Computed values

- gaseous CHCl=CHCl, name: (Z)-1,2-dichloroethylene: G0W0@ωB97X-D3(BJ)//ωB97X-D3(BJ) (remark: not checked against measurements) binding energy of occupied level 10 (counted from the highest, with levels of like energy grouped) 23.6 eV, binding energy of occupied level 11 (counted from the highest, with levels of like energy grouped) 26.2 eV, binding energy of occupied level 12 (counted from the highest, with levels of like energy grouped) 27.9 eV
- gaseous GeBr2I2, name: dibromodiiodogermane: G0W0@ωB97X-D3(BJ)//ωB97X-D3(BJ) (remark: not checked against measurements) binding energy of occupied level 10 (counted from the highest, with levels of like energy grouped) 21.6 eV, binding energy of occupied level 11 (counted from the highest, with levels of like energy grouped) 22.2 eV, binding energy of occupied level 12 (counted from the highest, with levels of like energy grouped) 24.4 eV, binding energy of occupied level 13 (counted from the highest, with levels of like energy grouped) 25.0 eV